- Na3W2Mo2O12 (P4/mmm, No. 123): r²SCAN volumetric mass density 5.97 g/cm3, cohesive energy of the solid 5.65 eV/atom, D(EF) 0.182 per eV per atom
- hexagonal RbNiF3: r2SCAN+U volumetric mass density 4.73 g/cm3, decomposition energy ΔEd (compound minus competing phases) -16 meV atom⁻¹ [lab value: density = 4.74 g/cm³ (6H, powder, X-ray density, X-ray diffraction)]
- Na2PtH6 (Fm-3m): r²SCAN volumetric mass density 4.28 g/cm3, decomposition energy ΔEd (compound minus competing phases) -87 meV atom⁻¹, cohesive energy of the solid 2.86 eV/atom
- TiV2Al (Fm-3m, No. 225): GGA-PBE volumetric mass density 4.83 g/cm3, decomposition energy ΔEd (compound minus competing phases) 117 meV atom⁻¹, cohesive energy of the solid 4.96 eV/atom, D(EF) 1.92 per eV per atom
- paramontroseite VO2: r²SCAN volumetric mass density 4.36 g/cm3, decomposition energy ΔEd (compound minus competing phases) 68 meV atom⁻¹, cohesive energy of the solid 6.02 eV/atom, D(EF) 0.41 per eV per atom [lab value: density = 4 g/cm³ (paramontroseite, orthorhombic); VO2 (monoclinic, P21/c): cohesive energy = 5.9241 eV per atom (0 K)]
- GeH4 (I4/mmm, No. 139): r2SCAN+rVV10 volumetric mass density 2.83 g/cm3, decomposition energy ΔEd (compound minus competing phases) 372 meV atom⁻¹, cohesive energy of the solid 2.31 eV/atom
- Ca2Ni5B2 (R-3m): r²SCAN volumetric mass density 5.84 g/cm3, decomposition energy ΔEd (compound minus competing phases) 13 meV atom⁻¹, cohesive energy of the solid 4.75 eV/atom, D(EF) 0.45 per eV per atom
- Ca5GaGe2 (I4/mcm, No. 140): r²SCAN volumetric mass density 3.07 g/cm3, decomposition energy ΔEd (compound minus competing phases) 63 meV atom⁻¹, cohesive energy of the solid 3.24 eV/atom, D(EF) 0.73 per eV per atom
- V6O5F2 (R-3m): r2SCAN+U+rVV10 volumetric mass density 5.21 g/cm3
- V5F12 (P2, No. 3): r2SCAN+U volumetric mass density 3.87 g/cm3
- KNiCrF6 (Imma): r²SCAN volumetric mass density 3.35 g/cm3, decomposition energy ΔEd (compound minus competing phases) 15 meV atom⁻¹, cohesive energy of the solid 4.42 eV/atom
- Y5U2O12 (P1, No. 1): r2SCAN+U volumetric mass density 6.81 g/cm3, decomposition energy ΔEd (compound minus competing phases) -27 meV atom⁻¹
- RhP3 (Im-3, No. 204): r²SCAN volumetric mass density 5.03 g/cm3, decomposition energy ΔEd (compound minus competing phases) -112 meV atom⁻¹, cohesive energy of the solid 4.57 eV/atom, D(EF) 0.05 per eV per atom [lab value: density = 5.05 g/cm³ (skutterudite, 298 K, X-ray density)]
- Rb2CoS2 (Ibam, No. 72): GGA-PBE volumetric mass density 3.41 g/cm3, decomposition energy ΔEd (compound minus competing phases) 43 meV atom⁻¹, cohesive energy of the solid 3.32 eV/atom
- Cs9GdTe6 (Cm, No. 8): GGA-PBE volumetric mass density 3.49 g/cm3, decomposition energy ΔEd (compound minus competing phases) 40 meV atom⁻¹, cohesive energy of the solid 2.63 eV/atom
- RbNaMgO2 (C2/c, No. 15): r²SCAN volumetric mass density 3.46 g/cm3, decomposition energy ΔEd (compound minus competing phases) -8 meV atom⁻¹, cohesive energy of the solid 3.77 eV/atom